We ran r²SCAN on a (010) slab of La6Ag5Al (thickness ≈ 8 Å, indexed as {110} in the underlying cubic cell, Mg substituted for the outermost Ag) and found that its work function is 3.5 eV.
We ran HSE12s on the (110) surface of YSc2Ni3 (space group P4/mmm) (9.0 Å film) and found that its work function is 3.3 eV.
We ran LAK on neutral antisite B on the Se sublattice in a sheet of BSe (36-atom supercell) (remark: doubtful) and found that its work function is 5.8 eV.
We ran r²SCAN on the (101) face of Ti4CuGa5 (space group P4/m, No. 83) (13.1 Å slab) and found that its work function is 3.9 eV.
We ran LDA on the (10-10) face of Y3PdZn3Si2 (space group P-62m, No. 189) (17.6 Å slab) and found that its work function is 3.2 eV.
We ran r²SCAN on the (10-10) face of TaRu5 (space group P-62m, No. 189) (16.4 Å slab) and found that its work function is 4.5 eV.
We ran LDA on the (10-10) surface of Ni6Ge2Si (space group P-62m) (16.7 Å film) and found that its work function is 4.9 eV.
We ran HSE on the (100) face of BaRhPtIn2 (space group P4/nmm, No. 129) (7.0 Å slab) and found that its work function is 3.5 eV.